MACE-MPA-0 (machine-learned potential) gives neutral Si_{Hf} in monoclinic HfSi₂O₆ (space group C2/c, no. 15) (36-atom simulation cell, with respect to the elemental phases) a formation energy of 4.47 eV.
r2SCAN+rVV10 predicts that neutral Ni_{Al} (site 3 of 9) in trigonal Al₉NiPt₅ (space group P3m1, no. 156) (45-atom simulation cell, with respect to the elemental phases) has a formation energy of 2.08 eV.
r2SCAN+D3(BJ) predicts that neutral Te_{S} (site 1 of 2) in monoclinic Mo₃S₃SeTe₂ (space group Cm, no. 8) (36-atom simulation cell, with respect to the elemental phases) has a formation energy of 1.24 eV.
r2SCAN+rVV10+SOC gives neutral Baᵢ in tetragonal AlZnBa₄ (space group P4/mmm, no. 123) (24-atom simulation cell, with respect to the elemental phases) (remark: doubtful: a label or description may not fit the structure that was computed) a formation energy of 1.12 eV.
MACE-MPA-0 (machine-learned potential) predicts that neutral V_{Ir} (site 3 of 3) in orthorhombic Ir₅CrMo₂ (space group Amm2, no. 38) (32-atom simulation cell, with respect to the elemental phases) has a formation energy of 3.01 eV.
SevenNet-l3i5 (machine-learned potential) gives neutral V_{Sn} (site 1 of 3) in monoclinic Sn₃GeSi₆ (space group Cm, no. 8) (30-atom simulation cell, with respect to the elemental phases) a formation energy of 2.29 eV.
vdW-DF3-opt2 predicts that neutral V_{Cd} in trigonal Zn₂CdS₂Te (space group P3m1, no. 156) (24-atom simulation cell, with respect to the elemental phases) (remark: doubtful: it includes the strain energy of another functional's geometry) has a formation energy of 2.74 eV.
PET-OMat-S (machine-learned potential) gives a neutral Pt vacancy (site 2 of 2) in Ti2Pt2SSe7 (space group P3m1) (36-atom cell, from the pure elements) (remark: doubtful: it includes the strain energy of another functional's geometry) a formation energy of 3.04 eV.
PET-OMat-S (machine-learned potential) gives a neutral Ga-on-Al antisite (next to 3 P and 1 Sb) in Ga3Al2P2Sb3 (space group R3m) (30-atom cell, from the pure elements) a formation energy of 0.30 eV.
MS-B86bl predicts that neutral Sc_{Ir} in hexagonal Ir₃Sc₅ (space group P6₃/mcm, no. 193) (Sc-rich environment, 32 atoms per supercell) (remark: doubtful: it includes the strain energy of another functional's geometry) has a formation energy of 1.28 eV.
r²SCAN gives neutral V_{Sr} in monoclinic PtHfSr₂O₆ (space group C2/m, no. 12) (30-atom simulation cell, with respect to the elemental phases) a formation energy of 8.23 eV.
BEEF-vdW predicts that neutral V_{Sb} in trigonal Ga₆P₅Sb (space group P3m1, no. 156) (48-atom simulation cell, with respect to the elemental phases) (remark: doubtful: it includes the strain energy of another functional's geometry) has a formation energy of 0.53 eV.
r²SCAN gives neutral Oᵢ in orthorhombic ZrFe₂O₅ (space group Cmcm, no. 63) (48-atom simulation cell, with respect to the elemental phases) a formation energy of 0.78 eV.
HSE06 gives a neutral Sr interstitial in Sr2Ti2O5 (space group P4/mmm) (36-atom cell, from the pure elements) (remark: doubtful: it includes the strain energy of another functional's geometry) a formation energy of 8.40 eV.
PET-OMat-S (machine-learned potential) predicts that neutral As_{P} (site 2 of 4) in trigonal GaIn₅P₄As₂ (space group P3m1, no. 156) (36-atom simulation cell, with respect to the elemental phases) has a formation energy of 0.04 eV.
PBEsol gives neutral V_{Mo} in tetragonal Al₄CuMo (space group I4/mmm, no. 139) (24-atom simulation cell, with respect to the elemental phases) a formation energy of 3.50 eV.
N12 gives neutral V_{Ca} in tetragonal In₈RhCa₂ (space group P4/mmm, no. 123) (33-atom simulation cell, with respect to the elemental phases) (remark: doubtful: it includes the strain energy of another functional's geometry) a formation energy of 2.09 eV.
r²SCAN predicts that neutral V_{N} (2-fold site) in orthorhombic SrN₆ (space group Fddd, no. 70) (N-rich environment, 56 atoms per supercell) has a formation energy of 0.68 eV.
r2SCAN+rVV10 gives neutral Hg_{Al} in orthorhombic AlHg₂KS₄ (space group I222, no. 23) (32-atom simulation cell, with respect to the elemental phases) a formation energy of 4.46 eV.
MS0 gives neutral Si_{C} (site 2 of 8) in monoclinic TaSi₇C₈ (space group Cm, no. 8) (32-atom simulation cell, with respect to the elemental phases) (remark: doubtful: it includes the strain energy of another functional's geometry) a formation energy of 4.01 eV.
vdW-DF2 gives a neutral Cu vacancy (site 2 of 3) in Pt2NiCu5 (space group Pbam) (32-atom cell, from the pure elements) (remark: doubtful: it includes the strain energy of another functional's geometry) a formation energy of 0.22 eV.
r²SCAN gives neutral Teᵢ in rhombohedral Zn₂Cd₅Te₇ (space group R3m, no. 160) (42-atom simulation cell, with respect to the elemental phases) a formation energy of 1.55 eV.
SOGGA11 gives neutral Fe_{La} in rhombohedral SnFeLa₂O₆ (space group R-3, no. 148) (40-atom simulation cell, with respect to the elemental phases) (remark: not the ground state; doubtful: it includes the strain energy of another functional's geometry) a formation energy of 5.55 eV.
vdW-DF-cx gives neutral V_{Se} (site 6 of 7) in monoclinic MoW₃SSe₇ (space group Pm, no. 6) (24-atom simulation cell, with respect to the elemental phases) (remark: doubtful: it includes the strain energy of another functional's geometry) a formation energy of 3.23 eV.